When AlCpI adsorbed on Al-terminated γ-TiAl(110) is calculated with rev-vdW-DF2, the net Bader charge of the adsorbate is -0.79 e, the ΔWF on adsorption, 1.37 nm² per adsorbate is -0.05 eV and the upper end of the adsorbate's harmonic vibrational spectrum is 3138 cm-1.
We ran r2SCAN on an In atom (neighbours O at 2.13, 2.15, 2.16, 2.18, 2.19 and 2.50 Å; nearest metal Zn at 2.98 Å; 4.76 Å from the defect) at an O vacancy (charge +1; the missing O was bonded to 1 In and 2 Zn; nearest metals Zn at 1.7 Å, In at 1.9 Å, Zn at 2.3 Å, In at 3.3 Å and Zn at 3.3 Å) in amorphous InGaZnO4 cooled from the melt at 270 K/ps (remark: not checked against measurements; a learned potential made the glass; it may ionize in a larger cell; this method's Ga and In couplings were 30 to 70% too small in two measured radicals; the isotropic part lacks core polarization; this form is never the stable one in HSE06) and found that its isotropic part of the ¹¹⁵In hyperfine tensor is 139 MHz, its ¹¹⁵In hyperfine coupling tensor principal component (smallest in magnitude) is 137 MHz, its principal ¹¹⁵In hyperfine coupling constant of intermediate magnitude is 137 MHz and its largest-magnitude principal value of the ¹¹⁵In hyperfine tensor is 144 MHz.
When perovskite-phase CaHfO3 (biaxially strained (001) film, ε = +3%, space group P21/m, pseudo-cubic frame with a ≤ b) is calculated with PBEsol on r²SCAN+rVV10 geometries (remark: not checked against measurements), the ⟨Z*_aa⟩ of Ca is 2.47 e, the average Born effective charge of Ca along the b axis is 2.39 e, the site-averaged BEC of Ca along c is 2.43 e, the ⟨Z*_aa⟩ of Hf is 5.56 e, the average Born effective charge of Hf along the b axis is 5.52 e and the site-averaged BEC of Hf along c is 5.71 e.
When the reaction Ir(Me-amd)* → Ir(CH3NC(CH3)NCH2)* + H* on Al/Ir-terminated IrAl(110) (Me-amd: N,N'-dimethylacetamidinate) is calculated with harmonic transition-state theory on RPBE//rev-vdW-DF2, the log10 of the rate constant of the forward reaction in s⁻¹ at 200 °C is 5.1, the log10 of the rate constant of the forward reaction in s⁻¹ at 300 °C is 6.3, the log10 of the rate constant of the forward reaction in s⁻¹ at 400 °C is 7.1 and the log10(k_rev/s⁻¹) at 300 °C, per site at unit coverages is 9.7.